The (11-20) surface plane of CoCuIn3 in #156 (t_film = 4.4 Å) was studied in hybrid DFT (HSE06), where its calculated energy gap equals 0.0 eV.
Within DFT (r2SCAN), a (101) thin film of Sr3Co2O4Cl2 (thickness ~8 Å, Mn replacing the outermost Co atoms) is found to have a calculated energy gap of 0.0 eV.
Within hybrid DFT (HSE06), the (10-10) surface plane of Sc4PtNi2Au in #166 (t_film = 3.9 Å) is found to have a calculated energy gap of 0.0 eV.
The (100) surface plane of perovskite NaCoF3 (t_film = 8.4 Å) was studied in HSEsol (remark: not the ground state), where its calculated energy gap equals 4.5 eV.
Within r2SCAN+SOC, Y4Hf3 in #139 is found to have a calculated energy gap of 0.0 eV.
Ir4Al in #87 was studied in DFT-LDA, where its calculated energy gap equals 0.0 eV.
Within hybrid DFT (HSE06), hcp Au in P63/mmc is found to have a calculated energy gap of 0.0 eV. As measured, Au (Fm-3m) has a band gap of 0 eV (a metal, no gap).
Within DFT (r2SCAN), MgY2Ni9 in #160 is found to have a calculated energy gap of 0.0 eV.